According to r2SCAN, an O atom (bonded to 2 Ga and 1 Zn at 1.81 to 2.01 Å) in low-density a-InGaZnO4 (ρ = 5.53 g/cm³) (quenched, defect-free, sample ID 6) (remark: such values missed their lab check; a learned potential made the glass) has an electric quadrupole coupling constant C_Q of the O-17 nucleus of 4.81 MHz and a quadrupole asymmetry parameter η of 0.43.